DFT results

r²SCAN+rVV10 run on WCl5 on aminated m-HfO2(001) (3.8 bridging NH2 and 3.8 bridging OH per nm²), molecularly adsorbed at 0.95 per nm² (remark: partly dissociated, with a bond stretched by over 18%; the surface is metastable, as it has a lower form) finished: length of the shortest adsorbate-to-surface Cl-Hf bond = 2.65 angstrom, length of the shortest adsorbate-to-surface W-N bond = 2.27 angstrom, length of the shortest adsorbate-to-surface W-O bond = 1.95 angstrom, closest H···Cl hydrogen-bonding contact, surface O-H as donor = 2.35 angstrom, largest Δd(W-Cl) on adsorption = 0.430 angstrom